Simulation summary

At the r²SCAN+rVV10 level, orthorhombic HfTi3Si4 (010) (Pmc2_1, No. 26) (10.1 Å film) shows a surface energy of 2.77 J/m2. According to r²SCAN+rVV10, a sheet of Mn2NiO8 (P-3) (1 layer) has a cleavage energy of 0.31 J/m2.